First-principles data

Within TM, Cu₂Ge (#189) is found to have a calculated bandgap of 0.00 eV.

TaW₇ (#139) was studied in r²SCAN, where its bulk modulus B equals 305 GPa.

PdSiTi (#62) was studied in r²SCAN, where its formation energy per atom equals -0.88 eV per atom.

Within PBEsol+DMFT, TaNi2Al3 (P4/mmm) is found to have a largest long-lived d-shell local moment in the paramagnetic state of 0.045 Bohr magnetons, a highest instantaneous on-site magnetic moment of the d electrons of 0.926 Bohr magnetons and an effective mass enhancement of 1.095.